Calculated properties

When a surface Ta atom (bonded to 5 N, and to In of the adsorbate; 0.6 Å below the adsorbate-free surface's top heavy atom) beside reacted InMe3 (split into CH3In (on Ta) and 2 × CH3 (on Ta)) on TaN(100) (cubic, clean, distorted) (adsorbed at an areal density of 0.65/nm²) is calculated with r2SCAN ΔSCF on r2SCAN+rVV10 geometries (remark: its lab check passed, but had no case like this; the thin slab distorts; the surface is metastable, as it has a lower form; the slab is probably too thin, so it may be 0.4 eV off; other products may be lower), the core-level Ta 4f7/2 binding-energy shift (relative to the substrate's own line) is -0.25 eV, the initial-state part of the Ta 4f7/2 shift (relative to the substrate's own line) is -0.32 eV and the final-state (screening) part of the Ta 4f7/2 shift (relative to the substrate's own line) is 0.07 eV.
We ran r2SCAN ΔSCF on r2SCAN+rVV10 geometries on a Ta atom (in Cl3HOTa; bonded to O and 3 Cl, and to 2 O of the surface) of the adsorbed product of the step O-TaCl4* + H2O → O-TaCl3(OH)* + HCl (earlier: TaCl5 binds at O-H and loses Cl as HCl) on α-cristobalite SiO2(101) with 4.9 Q³ silanols/nm² (adsorbed at an areal density of 0.61/nm²) (remark: not checked against measurements; the product may have lower forms; less sure for a transition metal in a compound) and found that its core-level Ta 4f7/2 binding-energy shift (relative to Ta bonded to 5 Cl in gaseous TaCl5) is -0.61 eV, its initial-state part of the Ta 4f7/2 shift (relative to Ta bonded to 5 Cl in gaseous TaCl5) is -0.09 eV and its final-state (screening) part of the Ta 4f7/2 shift (relative to Ta bonded to 5 Cl in gaseous TaCl5) is -0.52 eV.